ordered TaWS2.5Se1.5 (Cm, #8), neutral Se vacancy (V_Se) (site 3 of 3), simulation box of 24 atoms by optB88-vdW -> N(E) within ~0.4 eV of E_F 0.387 states/eV per atom
IrPtAl2 (P4/mmm, #123), neutral Al on the Pt site (Al_Pt), simulation box of 32 atoms by PW91 -> N(E) within ~0.4 eV of E_F 0.278 states/eV per atom